tetragonal AgCuGeHgSe4 in I-4, #82, +0.5% biaxial strain in the (100) plane | PET-MAD-S 1.6+D3(BJ) (machine-learned potential) | average volume per atom 24.5 Å³/atom
rhombohedral Ga6InP7 in R3m, #160, -2% biaxial strain in the (0001) plane | DFT (PBEsol) | average volume per atom 20.2 Å³/atom